Calculated properties

DFT-r2SCAN run on La-Ni-Ga compound LaNi2Ga5 (Immm), (101) surface, spin polarization neglected finished: surface energy γ = 1.2 J m-2
r²SCAN+U run on calcium cobalt rhodium oxide Ca3CoRhO6 (C2/c) finished: E_form = -2.3 eV per atom
DFT-r2SCAN run on Sr-Ni compound SrNi3 (P6_3/mmc) (remark: the magnetic order is undecided) finished: maximum atomic magnetic moment μ_max = 0.45 μ_B, saturation magnetisation μ_0M_s = 0.00 T, absolute spin polarisation at the Fermi level = 0.00 %, energy change from FM to the most stable non-FM ordering = 0.0 meV per magnetic atom
DFT-PBEsol run on TlPd2Se3 (P-3m1) finished: E_form = -0.4 eV per atom
G0W0 with spin-orbit coupling run on silver zinc gallium telluride AgZnGaTe3 (C222_1) finished: calculated band-gap energy = 1.4 eV
r²SCANh run on Ag8Zn16Po(BO4)7(BO3) (Cm), spin polarization neglected finished: atomic volume = 11 Å^3/atom
r²SCAN+rVV10 run on bismuth indium telluride Bi3InTe6 (R3m) finished: density = 7.31 g cm⁻³, energy relative to competing phases = 12 meV/atom, cohesive energy (E_coh) = 2.80 eV per atom
r²SCAN+rVV10 run on scandium titanium nitride ScTi2N2 (P-3m1), (01-13) surface finished: WF = 3.3 eV